DFT results

At the PBEsol level, V3Mo in #71 shows a resistivity at 300 K of 19.6 μΩ cm.

At the PBEsol level, Hf4NiGa in #97 (remark: doubtful) shows a resistivity at 300 K of 121.2 μΩ cm.

According to PBEsol, YSc2 in #166 has a resistivity at 300 K of 61.3 μΩ cm.

According to r2SCAN, LaAlSi2 in #164 has a resistivity at 300 K of 28.9 μΩ cm.

At the PBEsol level, Zr2N in #162 shows a resistivity at 300 K of 106.4 μΩ cm.

At the r2SCAN level, MgAgZn2 in #139 shows a resistivity at 300 K of 7.3 μΩ cm.

According to r2SCAN, Zr2CTe in #194 has a resistivity at 300 K of 17.8 μΩ cm.

At the PBEsol level, BaSrTa2O6 in #123 (+3.6% shear strain between [001] and [110]) shows a resistivity at 300 K of 9.5 μΩ cm.

According to PBEsol, HfTaB4 in #191 (on the lattice of HfZrB4) has a resistivity at 300 K of 8.3 μΩ cm.

At the PBEsol level, RuPtZnAl in F-43m shows a resistivity at 300 K of 3.7 μΩ cm.

At the PBEsol level, LaAl3 (lanthanum trialuminide) in #59 shows a resistivity at 300 K of 32.5 μΩ cm.

At the PBEsol level, TiNi3In2 in #123 shows a resistivity at 300 K of 23.4 μΩ cm.